First-principles data

Calculations on the reaction Al(CH3)2Cl* → Al(CH3)Cl* + CH3* on Al/Co-terminated CoAl(110) with RPBE//rev-vdW-DF2 (remark: this method puts whole depositions too far uphill) yield an energy change of the surface reaction, each species adsorbed on its own of -0.50 eV. With r2SCAN+rVV10//rev-vdW-DF2, we obtain for CH3NC(CH2)NCH3* + O* -> CH3NC(CH2)NCH2* + OH* on Ru (10-11) (remark: not checked against measurements) an energy change of the surface reaction, each species adsorbed on its own of 0.34 eV. Calculations on the dissociation step *CCHNC → *CHC + *CN on the (111) facet of Ni with r2SCAN+rVV10//rev-vdW-DF2 (remark: not checked against measurements) yield an energy change of the surface reaction, each species adsorbed on its own of -0.44 eV. With r2SCAN+rVV10//rev-vdW-DF2, we obtain for the reaction Ta(CH3CH(CH2)CH3)I4* → TaI4* + CH3CH(CH2)CH3* on Al-terminated Al3Ta(110) (remark: this method puts whole depositions too far uphill) an energy change of the surface reaction, each species adsorbed on its own of -1.09 eV. With rev-vdW-DF2, we obtain for the reaction Ti(N(CH3)2)* → Ti* + N(CH3)2* on Si/Ti-terminated Ti5Si3(0001) (remark: this method puts whole depositions too far uphill; the program warned about an electronic state) an energy change of the surface reaction, each species adsorbed on its own of -0.06 eV. With optB88-vdW//r2SCAN+rVV10, we obtain for the reaction NH2* + imidazole → N2C3H3* + NH3 on amorphous Si3N4 surface with 4.3 NH2 nm⁻² and 4.3 NH nm⁻² (1.16 nm² cell) (remark: not checked against measurements; its edge-sharing tetrahedra may be unusually reactive; one patch of a glass that a learned potential made; other bonds change too; the slab has a lower form) a reaction energy from the separated reactants to the adsorbed products of -0.67 eV, a reaction energy from the separated reactants to the separated products of -0.47 eV and a desorption energy E_des of the gas-phase product of 0.20 eV. Calculations on Mo(C6H6)(ads) → Mo(ads) + C6H6(ads) on Mo(321) with optB88-vdW//rev-vdW-DF2 (remark: this method puts whole depositions too far uphill) yield an energy change of the surface reaction, each species adsorbed on its own of 0.10 eV. With optB88-vdW//rev-vdW-DF2, we obtain for scission of chemisorbed NO into adsorbed N and O on C54-TiSi2(111) terminated by Si (remark: not checked against measurements) an energy change of the surface reaction, each species adsorbed on its own of -3.11 eV.